Simulation summary

Calculations on the neutral V_Mo defect (14-fold site) in NbWMo2 (space group Cmm2, No. 35) (36-atom cell) with r2SCAN yield a near-Fermi-level density of states (DOS, window half-width ≈ 0.4 eV) of 0.604 states/eV per atom.
With PBEsol, we obtain for the Sb_Bi defect in Cu2GaBi (space group P-6m2, No. 187) (1 in 8) (remark: doubtful) a near-Fermi-level density of states (DOS, window half-width ≈ 0.4 eV) of 0.304 states/eV per atom.
Calculations on the Sn_Si defect in C54 TiSi2 (space group Fddd, No. 70) (under -3% of biaxial strain in the (010) plane, 25% Sn) with PBE yield a near-Fermi-level density of states (DOS, window half-width ≈ 0.4 eV) of 0.393 states/eV per atom.
With PBEsol, we obtain for HfTaNb2C4 (space group P4mm, No. 99) a near-Fermi-level density of states (DOS, window half-width ≈ 0.4 eV) of 0.312 states/eV per atom.